crystal & symmetry & system & method & r_min(Pt–As), charge state q = +1 [Å] & distance of the Pt atom from the lattice site, charge +1 [Å] & r_min(Pt–As), charge state q = 0 [Å] & distance of the Pt atom from the lattice site, charge 0 [Å] & r_min(Pt–As), charge state q = -1 [Å] & distance of the Pt atom from the lattice site, charge -1 [Å] \\
\hline
ordered In0.25Al0.75As & No. 215 & Pt_Al, chemically ordered alloy & DD-RSH-CAM & 2.43 & 0.07 & 2.43 & 0.13 & 2.44 & 0.01 \\